First-principles data

Compound  Space group  Case  Method  Remark  Result
cyclo[C(CH₃)(SiCl₂)CHCHCHCH](ads) → cyclo[C(CH₃)(SiCl)CHCHCHCH](ads) + Cl(ads) on Si-terminated HfSi(210) (axis convention b < c < a)  -  -  RPBE//rev-vdW-DF2  not checked against measurements  energy of reaction with all species adsorbed separately -0.90 eV
α-quartz SiO2  P3221  N on O's site next to interstitial Li, charge -1, spin 1/2, about C1 symmetry, nucleus: O with 2 Si at 1.62 to 1.71 Å, 1.71 Å from the atom with the most spin  DD-PBE0 on HSE06 geometries  this charge is never the stable one  isotropic part of the ¹⁷O hyperfine tensor -126 MHz; A_dip(¹⁷O) (A∥ = A_iso + 2A_dip) -24.1 MHz; quadrupolar coupling constant χ of oxygen-17 -3.99 MHz; net unpaired spin inside the atomic Voronoi polyhedron 0.152 electrons
RhSi  Pnma  Ar migration by the interstitial mechanism, at rest Ar takes a site of Si and pushes that atom out, in the fastest direction, along [010], under 1 bar of Ar, as if the solution stayed dilute and no compound formed  PBEsol + harmonic transition-state theory on rescaled r2SCAN geometries and vibrations  not checked against measurements; the small cell strains the interstitial, raising its energy; the small cell strains the saddle, raising its energy; one saddle of the network is mostly a move of host atoms, with an assumed prefactor; a lower path may have been missed  common logarithm of the permeability coefficient in atoms per metre per second at 100 °C -128.6; common logarithm of the permeability coefficient in atoms per metre per second at 400 °C -64.6; common logarithm of the permeability coefficient in atoms per metre per second at 800 °C -34.9
ferroelectric LiTaO3  R3c  Co on Ta's site  HSE  -  minimum Co–O interatomic distance in charge state +4 1.70 Å; Co off-site displacement, q = +4 0.66 Å; minimum Co–O interatomic distance in charge state +3 1.73 Å; Co off-site displacement, q = +3 0.54 Å; minimum Co–O interatomic distance in charge state -1 1.84 Å; Co off-site displacement, q = -1 0.04 Å
CuAu-I ordered GaInAs₂  No. 115  gallium-site silicon adjacent to the arsenic vacancy, In and Ga in alternate (001) planes (the real alloy is mostly random), charge 0, Cs symmetry, local vibrational mode: the 3rd highest of 3  r²SCAN  may lie within the host's longitudinal optical band  harmonic vibrational wavenumber 281 cm⁻¹; vibrational wavenumber in the harmonic approximation using a cell with 64 sites and a single k point 278 cm⁻¹; wavenumber ν̃ in the harmonic approximation (Si-30 replacing Si-28 on the defect's Si site) 276 cm⁻¹
amorphous HfO₂ with 6.7 OH per nm², then with OH replaced by Cl at 0.8 per nm²  -  recoil ejection of HfCl from the surface, one trajectory at 0 K in a 1.19 nm² cell, HfCl recoiling as a unit along the outward normal with 14.72 eV, with 6 Hf-O bonds to the surface and Hf 2.19 Å under the highest atom, departing fragment: kicked atoms with clinging ligands, less any broken away  r2SCAN molecular dynamics  may be off, as the trajectory didn't conserve energy well; a learned potential made the glass  backward pull on the departing fragment at 148.58 fs 2.42 eV/Å; backward pull on the departing fragment at 185.18 fs -2.86 eV/Å; backward pull on the departing fragment at 217.18 fs 1.71 eV/Å; backward pull on the departing fragment at 251.39 fs -1.10 eV/Å; backward pull on the departing fragment at 287.3 fs 2.47 eV/Å
cation-codoped polar orthorhombic Hf₀.₅Zr₀.₅O₂ containing Sr (6.25% of cation sites) and Nb (12.5% of cation sites)  -  fully relaxed, one Hf₁₃Zr₁₃Nb₄Sr₂O₆₄ SQS, uniform switching through the tetragonal P4_2/nmc structure  r²SCAN  not checked against measurements  reaction energy of polarization switching, E_final − E_initial, without dopant rearrangement -19.3 meV per formula unit; Ps along c (ΔP/2) 47.6 μC/cm²
WC  No. 187  sulfur interstitial defect, another low-energy configuration, substitutional S on the C sublattice with the ejected C left off-lattice, S with 6 W and 9 C neighbors and 0.05 Å from the closest C site of the perfect crystal  r2SCAN+rVV10 on rescaled r2SCAN geometries  not checked against measurements  E − E_ref (no ZPE, ref. = most stable site in r2SCAN, with S adjacent to 6 W + 9 C and host C moved off-lattice) 0.15 eV
InGaZnO4  P2/m  Li on Zn's site next to N on O's site, with its cations ordered, on the O site with 2 Ga + 2 Zn neighbours at a mean 2.03 Å, net spin 1 μB at charge +1 and 0 μB at charge 0  r²SCAN  one charge is never the lowest (negative U); the spin is unsure  ΔQ in the one-dimensional configuration coordinate diagram (+1/0) 3.09 amu^½ Å; maximum atomic displacement between charge states +1 and 0 0.15 Å
O vacancy with added NH near the interface of monoclinic HfO₂(001) on amorphous SiO₂  -  0.7 Å from interface 1 in m-HfO₂  HISS  one site in one model; the passivant doesn't stay bonded at the defect; not checked against measurements  binding energy (positive if bound) relative to a free NH radical (Fermi level at the CBM of monoclinic HfO2) 8.04 eV
amorphous InZnO_x (In/Zn = 5/1)  -  In atom (bonded to 6 O; 3.31 Å from the defect) at an O vacancy holding two H (charge 0; as two H on metals; the missing O was bonded to 3 In; nearest metals In at 2.0 Å, In at 2.1 Å, In at 2.2 Å, In at 3.3 Å and Zn at 3.3 Å)  r²SCAN  such values missed their lab check, which had only other elements; a learned potential made the glass  C_Q(¹¹⁵In) 167 MHz; quadrupole asymmetry parameter η 0.48
amorphous multicomponent oxide with In, Ga and Zn cations in a mole ratio of 1:4:1  -  Ga atom (neighbours O at 1.82, 1.84, 1.96, 2.07 and 2.26 Å; nearest metal Zn at 2.97 Å; 2.34 Å from the defect) at interstitial H (charge +1; as a hydroxyl; nearest metals Ga at 2.3 Å, Zn at 2.4 Å, Zn at 2.4 Å, Ga at 2.7 Å and Ga at 3.0 Å)  LAK ΔSCF on r2SCAN geometries  not checked against measurements; a learned potential made the glass; without the cell's charged background, about 0.2 eV higher per unit of positive charge  ΔBE(Ga 2p) relative to the Ga mean in the defect-free film 0.40 eV
N2H4(ads) → 2 NH2(ads) on Mo(321) with 6.3 preadsorbed Br atoms per nm²  -  1.11 nm² cell  harmonic transition-state theory on RPBE//rev-vdW-DF2  -  log10 k_fwd (s⁻¹) at 200 °C 7.7; log10 k_fwd (s⁻¹) at 300 °C 8.7; log10 k_fwd (s⁻¹) at 400 °C 9.3; 300 °C reverse rate constant per site at unit coverages, log10(k/s⁻¹) -16.8
bare a-Al₂O₃  -  Cl atom (in Cl3Zr; bonded to Zr; one of 2 alike) of reacted ZrCl4 (split into Cl3Zr (on Al and O) and Cl (on Al)), coverage 0.90 × 10¹⁴ cm⁻²  r2SCAN ΔSCF on r2SCAN+rVV10 geometries  not checked against measurements; one small patch, and a learned potential made the glass; other products may be lower  EB(Cl 2p3/2) − EB(Cl 2p3/2, Cl bonded to Zr in ZrCl₄ gas) -1.08 eV; Cl 2p3/2 binding-energy shift excluding final-state relaxation, relative to Cl bound to Zr in gaseous ZrCl₄ -0.24 eV; screening contribution to the Cl 2p3/2 binding energy shift with respect to Cl bound to Zr in gaseous ZrCl₄ -0.84 eV
NbSi₂  No. 180  Pt in solid solution, rich limits from the elemental reference phases or the onset of spontaneous vacancy formation, neglecting secondary compound phases  RPBE on r2SCAN geometries  not checked against measurements  Q_int (equilibrium, Nb-rich, from the most stable site) 3.76 eV; Q_int (equilibrium, Si-rich, from the most stable site) 3.61 eV
AlRh  No. 221  F randomly substituted for Rh, 6.1 defects per 100 lattice sites, i.e. 12% of the Rh sublattice, static lattice, directionally averaged  r2SCAN + Kubo-Greenwood on PBEsol geometries  many defects may have changed form on relaxing  residual (zero-temperature) resistivity 127 uOhm cm; residual resistivity per unit defect concentration 21 μΩ cm per % of sites
monoclinic ZrO₂  No. 14  zirconium-site arsenic, net spin moment: 0 μB for charge +1, 1 μB for charge 0  HSE  one charge is never the lowest (negative U); one vibration describes it poorly; such barriers missed their lab check, and real ones can be far lower  activation barrier for capture of an electron at charge +1, Marcus model 0.02 eV
aluminum (100) surface, bare before adsorption, with 12.6 × 10¹⁴ S atoms/cm² adsorbed  -  reaction 1/2 S2(g) → S(surface), simulation cell with a 1.27 nm² cross-section parallel to the surface  rev-vdW-DF2//r2SCAN+rVV10  r2SCAN+rVV10 missed its lab check; a rebuilt layer, which a real surface needn't reach  integral reaction energy at this coverage, averaged from zero coverage -2.58 eV; mean reaction energy between 9.4 nm⁻² and this coverage -2.73 eV
interstitial H in amorphous Sn-Zn-O with an Sn/Zn atomic ratio of 1/1  -  -  HSE  a learned potential made the glass; not checked against measurements; in r2SCAN it would probably ionise first at some sites  lowest single-hop barrier, standard deviation over sites (q = -1, H moves among the metals) 0.47 eV
antipolar orthorhombic (Pbca) ZrO2 with N on 1.56% of the anion sites and H on 1.56% of the anion sites  -  Zr₃₂O₆₂NH periodic cell, no epitaxial constraint, relaxed lattice  GGA-PBEsol  not checked against measurements  theoretical band gap (counting any defect levels) 3.4 eV
pristine (111) facet of bixbyite-phase Y₂O₃  -  etch step *OH + *OH → *O + H2O(g) (H2O forming from OH and a neighbouring OH; once the site has reacted with 2 HCl), computational cell spanning 1.94 nm² in the surface plane  HSE06-D3(BJ)//r2SCAN+rVV10  not checked against measurements; other bonds change too; the initial surface may have a lower form  reaction energy (to the separated products, at the best site found) 2.88 eV
c-Si  -  sulfur at a substitutional site adjacent to zinc at a substitutional site, charge +1, spin 1/2, about Cs symmetry, nucleus: Zn with 3 Si at 2.34 to 2.41 Å and 1 S at 2.59 Å, part of the defect, 2.41 Å from the atom with the most spin  PBEsol on HSE06 geometries  probably depends on the cell's size; the isotropic part lacks core polarization  isotropic part of the zinc-67 hyperfine coupling -5.43 MHz; axial hyperfine parameter b(⁶⁷Zn) (where A∥ = a + 2b) 6.31 MHz
gaseous LaPhCl  -  name: chloro(phenyl)lanthanum  ωB97M-V//ωB97X-D3(BJ)  not checked against measurements  adiabatic ionisation potential (AIP) 5.21 eV
a single Fe adatom on bare NiSi(010), in the setting Pnma, whose b is the shortest axis  -  -  transition-state theory on r2SCAN+rVV10  this method missed its lab check on barriers; probably depends on the cell's size; functionals disagree on its spin; the thin slab distorts; the surface is metastable, as it has a lower form  Γ_hop per path in the second easiest direction at 25 °C 1.4e-16 s⁻¹; Γ_hop per path in the second easiest direction at 100 °C 8.2e-11 s⁻¹; Γ_hop per path in the second easiest direction at 250 °C 0.00031 s⁻¹; Γ_hop per path in the second easiest direction at 400 °C 1.4 s⁻¹